Computed values

Q: What does optB88-vdW give for TaNb3Pt (Cm)?
A: The theoretical band gap is 0.00 eV.

Q: What does HSE06 give for Cd2HgSe3 (Cc) (-1.5% equibiaxial strain in (001))?
A: The theoretical band gap is 0.93 eV.

Q: What does HSE06 give for ScAuGe (P6_3mc) (under uniaxial strain of -0.5% in the [11-20] direction)?
A: The theoretical band gap is 0.00 eV.

Task: estimate the PBEsol result for LaTi2Al4 (I4/mmm).
Answer: theoretical band gap 0.00 eV

Q: What does HSE06 give for Ge2SSeTe2 (P3m1) (on the lattice of Sn2SSeTe2)?
A: The theoretical band gap is 0.00 eV.

Task: estimate the HSE06 result for HfTi2Ga3 (P-3m1).
Answer: theoretical band gap 0.00 eV

Task: estimate the HSE06 result for Na2ZnO2 (I4/mmm).
Answer: theoretical band gap 3.17 eV

Q: What does HSE06 give for CsCdBi (P4/nmm)?
A: The theoretical band gap is 0.00 eV.

Q: What does HSE06 give for Ba2SrLa3Ca6 (I4mm)?
A: The theoretical band gap is 0.00 eV.

Q: What does HSE06 give for Ba2ZrNbO6 (Fm-3m) (under an applied pressure of 6 GPa)?
A: The theoretical band gap is 0.00 eV.

Q: What does PBEsol give for Ag2BiGaSe4 (I-4)?
A: The theoretical band gap is 0.95 eV.

Q: What does r2SCAN give for In4AlN5 (R3m)?
A: The theoretical band gap is 0.30 eV.

Task: estimate the HSE06 result for InPbSb2 (R-3m).
Answer: theoretical band gap 0.00 eV

Task: estimate the HSE06 result for AgAlSeTe (I2_12_12_1).
Answer: theoretical band gap 2.06 eV

Task: estimate the PBEsol+SOC result for BaRuFeO6 (P312) (remark: doubtful).
Answer: theoretical band gap 0.00 eV

Q: What does r²SCAN+D4 give for InGa3Al2N6 (P3m1)?
A: The theoretical band gap is 1.50 eV.

Q: What does TM give for TaNb5S6 (P-31m)?
A: The theoretical band gap is 0.00 eV.

Task: estimate the r2SCAN result for ZnAl4P4S (R3m) (with the lattice vectors of ZnGa4P4S).
Answer: theoretical band gap 1.90 eV

Task: estimate the HSE06 result for RbAlMo2O8 (P-3m1).
Answer: theoretical band gap 5.43 eV

Q: What does r²SCAN0 give for Zn3Se2Te (P3m1)?
A: The theoretical band gap is 2.48 eV.

Q: What does HISS give for Ti2RuNiAl2 (P-6m2)?
A: The theoretical band gap is 0.00 eV.

Q: What does HSE06 give for Zn2AsBr (I-42d)?
A: The theoretical band gap is 2.16 eV.

Q: What does WC give for Zn4GaAl (Pmmm)?
A: The theoretical band gap is 0.00 eV.

Task: estimate the evGW0@PBEsol result for Ca3SbBr2Cl (P4/mmm).
Answer: theoretical band gap 3.64 eV

Task: estimate the WC result for niobium trialuminide (P4/mmm).
Answer: theoretical band gap 0.00 eV
In experiments on NbAl3 (phase not stated), the band gap is 0 eV (metallic, no gap).

Q: What does HSE06 give for InGaPAs (P3m1) (-1.6% equibiaxial strain in (10-10))?
A: The theoretical band gap is 0.82 eV.

Q: What does HSE03+SOC give for SrPdP (P6_3/mmc)?
A: The theoretical band gap is 0.00 eV.

Q: What does BLYP give for Sc3Se2S (Immm) (under uniaxial strain of -1% in the [001] direction)?
A: The theoretical band gap is 0.00 eV.

Task: estimate the HSE06 result for RbPbSbCl6 (P312) (at 0.5 GPa).
Answer: theoretical band gap 3.82 eV

Task: estimate the r2SCAN result for Ga2SbSe4 (I4/m).
Answer: theoretical band gap 0.00 eV

Task: estimate the MGGAC result for Li3Tl2Br5 (C2/m) (+1% equibiaxial strain in (001)).
Answer: theoretical band gap 3.76 eV

Task: estimate the PBEsol result for CsRbBi2S4 (C2) (under +1.2% shear between [100] and [010]).
Answer: theoretical band gap 1.74 eV